compound, symmetry, system, functional, remark, result
FrGaSSe (100), #2, 11.1-Å-thick slab, GGA-PBEsol, -, calculated energy band gap 2.32 eV
Nb2CuSi2 (100), #71, 12.8-Å-thick slab, r²SCAN, -, work function φ 4.33 eV
AuCu3-type UIr3 (111), -, 9.2-Å-thick slab, LDA+SOC, -, electronic DOS in a window of about ±0.2 eV centered on the Fermi energy 1.306 states/eV per atom
Sr4Pt2Cu6PbAs7, C2, close pair, BEEF-vdW, -, electronic DOS in a window of about ±0.4 eV centered on the Fermi energy 0.387 states/eV per atom
PdPt19Al12, Cm, -, r²SCAN, -, electronic DOS in a window of about ±0.4 eV centered on the Fermi energy 0.276 states/eV per atom
InAlAsSb, #160, "aluminum-site gallium, substituted fraction x = 1/7", SevenNet-l3i5 (machine-learned potential), -, energy of substitution 0.13 eV
Li4Ca3Si2N6, C2/m, "O substituting for N (4-fold site), 1 in 12", AM05, -, calculated widest gap in the density of states around E_F 2.228 eV; calculated E_gap (HOMO-LUMO) 0.000 eV
Y2Rh2Zn, #15, -, WC, doubtful: it includes the strain energy of another functional's geometry, enthalpy of formation -0.74 eV atom⁻¹
Ag2ZnSiTe4, #121, "silicon-site antimony, substituted fraction x = 1/5", r²SCAN, -, energy of substitution 0.67 eV
Mg4NiZn, #69, "zinc-site gallium, substituted fraction x = 1/4", optB88-vdW, -, electronic DOS in a window of about ±0.4 eV centered on the Fermi energy 0.408 states/eV per atom
Zn2Ga2N2SO, Pm, -, HSE, -, CBM effective mass 0.19 mₑ
Pd5Ni2, #139, "nickel-site lithium, substituted fraction x = 1/10", PET-OMat-S (machine-learned potential), -, energy of substitution -0.49 eV
Ti3ZnN, #63, "nitrogen-site phosphorus, substituted fraction x = 1/6", r2SCAN+rVV10, -, electronic DOS in a window of about ±0.4 eV centered on the Fermi energy 0.636 states/eV per atom
MgSc2SnO6, #164, -, r²SCAN, -, CBM effective mass 0.59 mₑ
L12 CoPt3, -, "platinum-site germanium, substituted fraction x = 1/24", HSE, -, electronic DOS in a window of about ±0.4 eV centered on the Fermi energy 0.491 states/eV per atom; spin polarization near E_F -1.48 %; M_tot per cell 24.25 Bohr magnetons; largest atomic spin magnetic moment 2.531 Bohr magnetons
HfTi2Zn3, P4/mmm, "neutral Zn-on-Ti antisite, 24-atom cell, from the pure elements", r2SCAN+SOC, -, formation energy 0.63 eV
RbK2OCl, #127, -, r2SCAN-L, -, cell volume per atom 27.5 Å³ per atom
Hf5S3Se5Te2, #156, -, rVV10, -, electronic DOS in a window of about ±0.4 eV centered on the Fermi energy 0.250 states/eV per atom
beta-PbO2, #136, "lead-site scandium, substituted fraction x = 1/8", GGA-PBEsol, doubtful, energy of substitution -4.97 eV
Pt4GaSn (101), #123, 6.8-Å-thick slab, GGA-PBEsol, -, work function φ 4.58 eV
PtAu2, I4/mmm, "neutral Pt vacancy, 27-atom cell", mBEEF, -, electronic DOS in a window of about ±0.4 eV centered on the Fermi energy 0.504 states/eV per atom
Zn5S2SeTe2, #119, -, r2SCAN+rVV10, -, calculated energy band gap 1.52 eV
ScHfTe4, #10, "2D sheet, 2-layer stack", rVV10, -, work function φ 5.51 eV
HgZn5Te6, #115, -, r2SCAN+SOC, -, calculated widest gap in the density of states around E_F 0.964 eV; calculated E_gap (HOMO-LUMO) 0.964 eV